First-principles data

formula & symmetry & case & theory & remark & result \\
\hline
anatase TiO2 & I41/amd & vacancy of Ti, net spin 2 μB at charge 0 and 1 μB at charge -1, in a metastable form at charge -1 & HSE06 & one charge is never the lowest (negative U); such energies were too low in their lab check & vertical absorption energy for exciting an electron from the defect at charge -1 to the conduction band 3.10 eV \\
β-trisilicon tetranitride & - & vacancy–Hf defect pair (Vac_N–Hf_Si), nitrogen site having 3 silicon neighbours, mean distance 1.74 Å, excess of spin-up over spin-down worth 1 μB at charge -2 and 0 μB at charge -3 & HISS & such values missed their lab check & vertical absorption energy for exciting an electron from the defect at charge -3 to the conduction band 1.64 eV; vertical emission energy for radiative hole capture at charge state -3 4.99 eV \\
hexagonal lanthanum sesquioxide & - & Ti on the La site (Ti_La), total magnetic moment 1 μB for q = 0 and 0 μB for q = -1, metastable configuration at q = 0 & HISS & the spin is unsure; a lower electronic state was found; such values missed their lab check & vertical absorption energy for exciting an electron from the defect at charge -1 to the conduction band 1.86 eV \\
C-type yttrium sesquioxide & - & Co on the Y site (Co_Y), Y site surrounded by 6 O atoms averaging 2.28 Å away, m_tot(q = -1) = 3 μB, m_tot(q = -2) = 2 μB, q = -1 not in its ground-state configuration & HISS & such values missed their lab check & vertical absorption energy for exciting an electron from the defect at charge -2 to the conduction band 2.27 eV \\